Task: estimate the r2SCAN result for a defect pair of a vacancy on the O sublattice and an Al atom occupying a Ga lattice site in β-Ga2O3 (#12) (CN(Ga site) = 6 O at 2.00 Å on average, CN(O site) = 4 Ga at 2.01 Å on average, total moment 0 μ_B in the +2 charge state and 1 μ_B in the +1 charge state, using the metastable structure of the +1 charge state) (remark: one charge is never the lowest (negative U); it has rearranged away from the named sites; the pair isn't bound at some charges; such energies were too low in their lab check).
Answer: E_opt (vertical), electron photoionization to the conduction band from charge +1 0.96 eV

Q: What does HSE06 give for a Cl atom occupying an As lattice site in cubic GaAs (overall spin moment 0 μB when the defect charge is +2, 1 μB when it is +1) (remark: one charge is never the lowest (negative U); such energies were too low in their lab check)?
A: The E_opt (vertical), electron photoionization to the conduction band from charge +1 is 0.58 eV and the vertical transition energy for radiative hole capture, initial charge state +1 is 0.77 eV.

Q: What does HSE06 give for Co on Ti's site in rutile TiO2 (P42/mnm) (net spin 2 μB at charge +1 and 1 μB at charge 0) (remark: one charge is never the lowest (negative U); the same atoms are lower as another defect; depends on the cell's size; the host also self-traps holes; such energies were too low in their lab check)?
A: The vertical photoionisation energy for hole release from charge state +1 is 1.65 eV.

Task: estimate the DD-r2SCAN result for interstitial Fe in monoclinic HfO2 (overall spin moment 3 μB when the defect charge is +1, 2 μB when it is 0) (remark: such values missed their lab check).
Answer: E_opt (vertical), electron photoionization to the conduction band from charge 0 2.44 eV

Q: What does HISS give for a defect pair of interstitial Na and a Hf atom occupying a Si lattice site in quartz (SiO2) (#154) (overall spin moment 1 μB when the defect charge is 0, 0 μB when it is -1) (remark: one charge is never the lowest (negative U); a lower electronic state was found; such values missed their lab check)?
A: The E_opt (vertical), electron photoionization to the conduction band from charge -1 is 5.54 eV and the vertical transition energy for radiative hole capture, initial charge state -1 is 3.44 eV.

Task: estimate the DD-r2SCAN result for a Sn atom occupying a Zn lattice site in B4 ZnO (overall spin moment 0 μB when the defect charge is +2, 1 μB when it is +1) (remark: such values missed their lab check).
Answer: E_opt (vertical), electron photoionization to the conduction band from charge +1 1.09 eV and vertical transition energy for radiative hole capture, initial charge state +1 2.26 eV

Q: What does r2SCAN give for Zn on Al's site next to interstitial H in alpha-Al2O3 (R-3c) (net spin 0 μB at charge 0 and 1 μB at charge -1, in a metastable form at charge 0) (remark: one charge is never the lowest (negative U); such energies were too low in their lab check)?
A: The E_opt (vertical), electron photoionization to the conduction band from charge -1 is 5.48 eV and the vertical transition energy for radiative hole capture, initial charge state -1 is 1.68 eV.

Q: What does HISS give for an Au atom occupying a Zr lattice site in m-ZrO2 (overall spin moment 1 μB when the defect charge is -4, 0 μB when it is -5) (remark: it has rearranged away from the named sites; one charge is never the lowest (negative U); an unsure charge correction; such values missed their lab check)?
A: The E_opt (vertical), electron photoionization to the conduction band from charge -5 is 2.62 eV.

Q: What does r2SCAN give for Au on Si's site in 3C-SiC (F-43m) (net spin 2 μB at charge -1 and 1 μB at charge -2) (remark: the spin is unsure; one charge would lose its carrier to a band; such energies were too low in their lab check)?
A: The E_opt (vertical), electron photoionization to the conduction band from charge -2 is 0.12 eV and the vertical transition energy for radiative hole capture, initial charge state -2 is 1.61 eV.

Q: What does HSE06 give for Ti on In's site next to a vacancy of In in bixbyite In2O3 (Ia-3) (on the In site with 6 O neighbours at a mean 2.18 Å and the In site with 6 O neighbours at a mean 2.19 Å, net spin 1 μB at charge -1 and 0 μB at charge -2, in a metastable form at charge -1) (remark: one charge is never the lowest (negative U); such energies were too low in their lab check)?
A: The E_opt (vertical), electron photoionization to the conduction band from charge -2 is 2.06 eV.